When AlB2-type YB2 (space group P6/mmm) (+1.5% biaxial strain in the (10-10) plane) is calculated with PBEsol, the electronic density of states near the Fermi level (within about 0.2 eV) is 0.339 states/eV per atom, the average v_F is 5.973 10⁵ m/s, the free-carrier plasma energy averaged over all directions is 5.237 eV, the direction-averaged ρλ is 11.30 10⁻¹⁶ Ω m², the ΔE vs. the undeformed cell is 6.962 meV per atom and the mean in-plane stress (negative in compression) is 6.029 GPa.
We ran PBE on C54 TiSi₂ (space group Fddd, no. 70) (at 2 GPa) and found that its electronic density of states near the Fermi level (within about 0.2 eV) is 0.370 states/eV per atom.
When cubic Laves phase YRh₂ is calculated with PBEsol, the electronic density of states near the Fermi level (within about 0.2 eV) is 0.552 states/eV per atom, the free-carrier plasma energy averaged over all directions is 3.595 eV and the direction-averaged ρλ is 16.48 10⁻¹⁶ Ω m².
We ran PBEsol on tetragonal ordered W₀.₂₅Mo₀.₇₅ (space group P4/mmm, no. 123) (remark: doubtful) and found that its electronic density of states near the Fermi level (within about 0.2 eV) is 0.513 states/eV per atom.
When trigonal ZrWN (space group P3m1, no. 156) is calculated with r2SCAN, the electronic density of states near the Fermi level (within about 0.2 eV) is 0.320 states/eV per atom, the average v_F is 6.301 10⁵ m/s, the Hill-averaged shear modulus G_H is 122.2 GPa, the VRH Young's modulus is 314.3 GPa, the elastic constant C11 is 420.1 GPa and the elastic constant C12 is 106.2 GPa.
When tetragonal CaNi₂Si₂ (space group I4/mmm, no. 139) is calculated with LDA, the electronic density of states near the Fermi level (within about 0.2 eV) is 0.562 states/eV per atom.
We ran WC on orthorhombic VNbCN (space group Pmm2, no. 25) and found that its electronic density of states near the Fermi level (within about 0.2 eV) is 0.705 states/eV per atom and its average v_F is 2.691 10⁵ m/s.
When CsCl-type IrAl is calculated with PBE (remark: doubtful), the electronic density of states near the Fermi level (within about 0.2 eV) is 0.286 states/eV per atom.
We ran WC on rocksalt SnAs (space group Fm3̄m, no. 225) (at 1.5 GPa) and found that its electronic density of states near the Fermi level (within about 0.2 eV) is 0.314 states/eV per atom and its average v_F is 15.01 10⁵ m/s.
When trigonal CaSn₂Sb₂ (space group P3̄m1, no. 164) is calculated with TPSS, the electronic density of states near the Fermi level (within about 0.2 eV) is 0.542 states/eV per atom.
We ran SCAN on cubic Li₂RhAl (space group F4̄3m, no. 216) (on the lattice of Li2RhGa) and found that its electronic density of states near the Fermi level (within about 0.2 eV) is 0.307 states/eV per atom and its average v_F is 8.322 10⁵ m/s.
Experimentally, ZrC (Fm-3m) has a shear modulus of 168 GPa (average shear modulus), a Young's modulus of 410 GPa (cubic), a C11 of 472 GPa (cubic, single crystal, 298 K) and a C12 of 100 GPa (rock salt (B1)). When B1 ZrC is calculated with PBEsol, the electronic density of states near the Fermi level (within about 0.2 eV) is 0.153 states/eV per atom, the average v_F is 5.575 10⁵ m/s, the Hill-averaged shear modulus G_H is 170.2 GPa, the VRH Young's modulus is 411.8 GPa, the elastic constant C11 is 498.2 GPa and the elastic constant C12 is 105.9 GPa.
When AlB2-type HfB₂ (space group P6/mmm, no. 191) is calculated with PW91, the electronic density of states near the Fermi level (within about 0.2 eV) is 0.102 states/eV per atom.
We ran LDA on hexagonal CoAs (space group P6₃/mmc, no. 194) and found that its electronic density of states near the Fermi level (within about 0.2 eV) is 0.596 states/eV per atom and its average v_F is 5.175 10⁵ m/s.
We ran PBEsol on trigonal PdAuSiSb (space group P3m1, no. 156) and found that its electronic density of states near the Fermi level (within about 0.2 eV) is 0.397 states/eV per atom, its average v_F is 8.346 10⁵ m/s, its free-carrier plasma energy averaged over all directions is 6.640 eV, its free-carrier plasma energy in the ab plane is 6.929 eV, its Drude plasma energy ħω_p along the c axis is 6.020 eV and its direction-averaged ρλ is 10.36 10⁻¹⁶ Ω m².
We ran rVV10 on WMoIrPt (space group Pmm2) and found that its electronic density of states near the Fermi level (within about 0.2 eV) is 0.561 states/eV per atom and its average v_F is 4.859 10⁵ m/s.
We ran PBEsol on tetragonal In₂NAs (space group P4̄m2, no. 115) (remark: doubtful) and found that its electronic density of states near the Fermi level (within about 0.2 eV) is 0.160 states/eV per atom.
When hexagonal HfWAlC (space group P6̄m2, no. 187) is calculated with r2SCAN, the electronic density of states near the Fermi level (within about 0.2 eV) is 0.530 states/eV per atom.
We ran PBE on TaSiC2 (space group R3m) and found that its electronic density of states near the Fermi level (within about 0.2 eV) is 0.379 states/eV per atom and its average v_F is 3.747 10⁵ m/s.
We ran r2SCAN on tetragonal CuAl₃ (space group I4/mmm, no. 139) and found that its electronic density of states near the Fermi level (within about 0.2 eV) is 0.324 states/eV per atom, its average v_F is 13.11 10⁵ m/s, its free-carrier plasma energy averaged over all directions is 10.58 eV, its free-carrier plasma energy in the ab plane is 10.77 eV, its Drude plasma energy ħω_p along the c axis is 10.19 eV and its direction-averaged ρλ is 6.183 10⁻¹⁶ Ω m².
When hexagonal VZrC₂ (space group P6̄m2, no. 187) is calculated with PBEsol, the electronic density of states near the Fermi level (within about 0.2 eV) is 0.350 states/eV per atom, the average v_F is 4.116 10⁵ m/s, the Hill-averaged shear modulus G_H is 73.56 GPa, the VRH Young's modulus is 197.1 GPa, the elastic constant C11 is 265.0 GPa and the elastic constant C12 is 221.8 GPa.
When hexagonal AlCu (space group P6̄m2, no. 187) is calculated with r2SCAN, the electronic density of states near the Fermi level (within about 0.2 eV) is 0.210 states/eV per atom, the average v_F is 8.676 10⁵ m/s, the free-carrier plasma energy averaged over all directions is 6.089 eV, the free-carrier plasma energy in the ab plane is 6.005 eV, the Drude plasma energy ħω_p along the c axis is 6.252 eV and the direction-averaged ρλ is 13.71 10⁻¹⁶ Ω m².
We ran PBEsol on hexagonal close-packed Y (-1.5% biaxial strain in the (11-20) plane) and found that its electronic density of states near the Fermi level (within about 0.2 eV) is 1.893 states/eV per atom, its average v_F is 2.680 10⁵ m/s, its free-carrier plasma energy averaged over all directions is 4.246 eV, its direction-averaged ρλ is 9.757 10⁻¹⁶ Ω m², its ΔE vs. the undeformed cell is 3.966 meV per atom and its mean in-plane stress (negative in compression) is -1.348 GPa.
When full-Heusler TiRu₂Al (on the lattice of WRu2Al) is calculated with PBE+SOC, the electronic density of states near the Fermi level (within about 0.2 eV) is 0.887 states/eV per atom and the average v_F is 3.250 10⁵ m/s.
When hexagonal BaAlSi (space group P6̄m2, no. 187) is calculated with r2SCAN, the electronic density of states near the Fermi level (within about 0.2 eV) is 0.476 states/eV per atom, the average v_F is 4.734 10⁵ m/s, the free-carrier plasma energy averaged over all directions is 3.381 eV, the free-carrier plasma energy in the ab plane is 3.806 eV, the Drude plasma energy ħω_p along the c axis is 2.308 eV and the direction-averaged ρλ is 22.55 10⁻¹⁶ Ω m².
We ran WC+SOC on CuAl2-type AgIn₂ (at 1 GPa) and found that its electronic density of states near the Fermi level (within about 0.2 eV) is 0.385 states/eV per atom.
When AuIn2 (space group Fm-3m) is calculated with r2SCAN, the electronic density of states near the Fermi level (within about 0.2 eV) is 0.328 states/eV per atom, the average v_F is 12.17 10⁵ m/s, the free-carrier plasma energy averaged over all directions is 7.545 eV and the direction-averaged ρλ is 11.12 10⁻¹⁶ Ω m².
When trigonal PtCu₂ (space group P3̄m1, no. 164) is calculated with LDA, the electronic density of states near the Fermi level (within about 0.2 eV) is 0.347 states/eV per atom and the average v_F is 8.472 10⁵ m/s.
We ran RPBE on tetragonal BaIn₄ (space group I4/mmm, no. 139) and found that its electronic density of states near the Fermi level (within about 0.2 eV) is 0.314 states/eV per atom.
When L11 PtCu is calculated with AM05, the electronic density of states near the Fermi level (within about 0.2 eV) is 0.425 states/eV per atom and the average v_F is 7.386 10⁵ m/s.
When trigonal ZrTi₂C₃ (space group P3̄m1, no. 164) is calculated with PBEsol, the electronic density of states near the Fermi level (within about 0.2 eV) is 0.152 states/eV per atom.
We ran PBEsol on A15 Zr₃Au and found that its electronic density of states near the Fermi level (within about 0.2 eV) is 1.073 states/eV per atom, its Hill-averaged shear modulus G_H is 59.73 GPa, its VRH Young's modulus is 155.3 GPa, its elastic constant C11 is 241.8 GPa, its elastic constant C12 is 73.49 GPa and its elastic constant C44 is 47.34 GPa.